Simulation summary

CaNi(SO4)2 in C2/m
functional: r2SCAN+U
hole mass (along b): 2.6 m_e
hole mass (at 2° from the normal to the bc plane): 3.4 m_e
hole mass (at 2° from c): 43 m_e

InGeSbO6 in P42nm
functional: r²SCAN
hole mass (in the ab plane): 1.6 m_e
hole mass (along c): 2.1 m_e

Tl4WF7 in C2/m
functional: r2SCAN+U
hole mass (along a): 17 m_e

ordered RbBa0.5Ca0.5Cl3 in P21/c
functional: r2SCAN+rVV10
hole mass (at 4° from the normal to the ab plane): 5.3 m_e
hole mass (along b): 14 m_e
hole mass (at 4° from a): 18 m_e